Calculated properties

BaY₂O₂ in I4/mmm, tetragonal was studied in DFT-HSE06, where its C33 equals 57.94 GPa, its C44 equals 7.67 GPa and its Hill-averaged Poisson ratio equals 0.272.
Zr₅TiN₆ in P-3m1, trigonal was studied in DFT-PBEsol, where its C33 equals 445.6 GPa, its C44 equals 205.1 GPa, its Hill-averaged Poisson ratio equals 0.245, its v_L (polycrystal) equals 8.305 km s⁻¹, its polycrystalline shear wave velocity equals 4.826 km s⁻¹ and its elastic-constant Debye temperature T_D equals 708.6 K.
Within DFT-PBEsol, Ag₂TlGaO₄ in P-3m1, trigonal is found to have a C33 of 354.5 GPa, a C44 of 8.30 GPa and a Hill-averaged Poisson ratio of 0.401.
Within DFT-PBEsol, BaScGa in P4/nmm is found to have a C33 of 56.45 GPa, a C44 of 13.12 GPa, a Hill-averaged Poisson ratio of 0.284, a v_L (polycrystal) of 3.524 km s⁻¹, a polycrystalline shear wave velocity of 1.936 km s⁻¹ and an elastic-constant Debye temperature T_D of 208.1 K.